DFT results

## OCH3-functionalized α-cristobalite SiO2(101) (4.9 groups nm⁻²), reaction RuO4 → RuO4* (with its Ru=O added across a bond of the surface's Si, which opens), cell footprint 1.63 nm²
r²SCAN+rVV10 results
remark: this method missed its lab check on barriers
activation energy from the adsorbed state: 1.88 eV
saddle-point energy relative to the isolated reactants: 1.36 eV

## amorphous HfO2 with 6.7×10¹⁴ OH/cm², trimethylgallium adsorbed on a full inhibitor layer of butanethiol (bound by BuSH + OH* → C4H9S* + H2O; 3.3 per nm²), less one molecule per cell,, supercell area 1.19 nm², p_gas = 10 Pa
transition-state theory on optB88-vdW//r²SCAN+rVV10 results
remark: not checked against measurements; one patch of a glass that a learned potential made; with estimated vibrations
log10 θ_eq of the intact molecule at 250 °C, neglecting reactions: -5.2

## clean W(110), reaction MoO2(acac)2 → C10H13MoO6* + H* (by C-H scission; MoO2(acac)2 = bis(acetylacetonato)dioxomolybdenum) at a full inhibitor layer of acetic acid (bound by AcOH → C2H3O2* + ½ H2; 7.4 per nm²), cell footprint 1.48 nm²
rev-vdW-DF2//r²SCAN+rVV10 results
remark: not checked against measurements; from a constrained structure, not a true saddle; the inhibitors move aside, over an unknown barrier
saddle-point energy relative to the isolated reactants: 3.35 eV
activation energy from the adsorbed state: 4.06 eV
increase in TS energy caused by the inhibitor, relative to the uninhibited surface, each at its best site: 8.77 eV

## O-covered TiN(111) (1 ML O in the sites the next N layer would occupy), 1/3 of the O carrying H, reaction Ru(PhEt)(Et-chd) → C16H21Ru* + H* (by C-H scission; Ru(PhEt)(Et-chd) = (1-ethyl-1,4-cyclohexadiene)(ethylbenzene)ruthenium), cell footprint 0.93 nm²
r²SCAN+rVV10 results
remark: crowded by its periodic images
H–O separation at the saddle point for the bond that forms: 0.97 Å
C–O separation at the saddle point for the bond that forms: 1.93 Å
C–H separation at the saddle point for the bond that breaks: 2.75 Å
lower bound on the imaginary frequency of the transition state: 428 cm-1